When the etch reaction ZnF2(s) + PMe3(g) → ZnF2(PMe3)(g) of bulk crystalline ZnF₂ (P42/mnm) is calculated with rev-vdW-DF2//r²SCAN+rVV10 (remark: only r2SCAN+rVV10 has a lab check's verdict), the overall reaction energy per removed atom is 1.23 eV.